At the r2SCAN meta-GGA level, the (100) surface of CuAl2-type dichromium boride (7.6 Å thick film) (remark: doubtful) shows a net moment of 0.6 μB per atom.
According to GGA-PBEsol, ordered Cd$_{0.75}$Zn$_{0.25}$Te (space group #121) has an elastic constant C44 of 22.75 GPa, a Poisson's ratio (Hill average) of 0.334, a longitudinal speed of sound in a polycrystal of 3.356 km/s, a transverse speed of sound in a polycrystal of 1.675 km/s and an elastic Debye temperature of 175.9 K.
At the r2SCAN meta-GGA level, the (110) surface of Sc2PdAu (space group P4/mmm) (4.7 Å film) shows a density of states within about 0.2 eV of the Fermi level of 0.834 states/eV per atom.
According to DFT-LDA, the (101) surface of RhCr$_{8}$ (space group #139) (10.8 Å thick film) has a density of states within about 0.2 eV of the Fermi level of 1.167 states/eV per atom.